DFT results

Q: What does HSE06 hybrid DFT give for a complex of Zn replacing Ga and a vacancy on the Ga sublattice (ZnGa–VGa) in zinc-blende gallium monoarsenide (remark: Zn_Ga–v_Ga can rearrange into a lower defect)?
A: The trap level E<sub>t</sub> − E<sub>v</sub> (-2/-3) is 0.72 eV, the trap depth E<sub>c</sub> − E<sub>t</sub> (-2/-3) is 0.63 eV, the trap level E<sub>t</sub> − E<sub>v</sub> (-3/-4) is 1.19 eV and the trap depth E<sub>c</sub> − E<sub>t</sub> (-3/-4) is 0.16 eV.

Q: What does HSE06 hybrid DFT give for Mg replacing Si (MgSi) in α-quartz silicon(IV) oxide (space group P3<sub>2</sub>21, trigonal) (remark: the host may rearrange around Mg_Si(0))?
A: The trap level E<sub>t</sub> − E<sub>v</sub> (0/-1) is 2.14 eV and the trap depth E<sub>c</sub> − E<sub>t</sub> (0/-1) is 5.65 eV.

Task: estimate the r2SCAN+rVV10 with HSE06 band edges result for a Te-on-Cd antisite (TeCd) in ordered Cd<sub>0.5</sub>Zn<sub>0.5</sub>Te (space group I-42d, tetragonal).
Answer: trap level E<sub>t</sub> − E<sub>v</sub> (-1/-2) 1.48 eV and trap depth E<sub>c</sub> − E<sub>t</sub> (-1/-2) 0.40 eV

Q: What does r2SCAN meta-GGA give for a complex of Be replacing Ga and Ge replacing Ga (BeGa–GeGa) in monoclinic gallium sesquioxide?
A: The trap level E<sub>t</sub> − E<sub>v</sub> (+1/0) is 0.05 eV.

Task: estimate the DD-RSH-CAM result for a vacancy on the Te sublattice (VTe) in cadmium(II) telluride (space group P6<sub>4</sub>22, hexagonal) (remark: further charges may be stable).
Answer: trap level E<sub>t</sub> − E<sub>v</sub> (+2/0) 1.07 eV and trap depth E<sub>c</sub> − E<sub>t</sub> (+2/0) 0.07 eV

Task: estimate the HSE06 hybrid DFT result for Se replacing Cl (SeCl) in Cs<sub>5</sub>Nb<sub>2</sub>S<sub>4</sub>Cl<sub>9</sub> (space group Immm, orthorhombic) (at fractional coordinates (0, 0.25, 0.13), position 8l) (remark: further charges may be stable).
Answer: trap level E<sub>t</sub> − E<sub>v</sub> (0/-1) 1.11 eV and trap depth E<sub>c</sub> − E<sub>t</sub> (0/-1) 1.57 eV

Task: estimate the HSE06 hybrid DFT result for Cl replacing O (ClO) in scandium(III) molybdate (space group Pbcn, orthorhombic) (Wyckoff position 8d at (0.17, 0.36, 0.2)).
Answer: trap level E<sub>t</sub> − E<sub>v</sub> (+1/0) 3.85 eV and trap depth E<sub>c</sub> − E<sub>t</sub> (+1/0) 1.29 eV

Task: estimate the r2SCAN with HSE06 band edges result for Li replacing Sr (LiSr) in Sr<sub>2</sub>LaGaO<sub>5</sub> (space group Fmmm, orthorhombic) (on the 8g position, fractional coordinates 0.17, 0, 0).
Answer: trap level E<sub>t</sub> − E<sub>v</sub> (0/-1) 0.86 eV and trap depth E<sub>c</sub> − E<sub>t</sub> (0/-1) 4.12 eV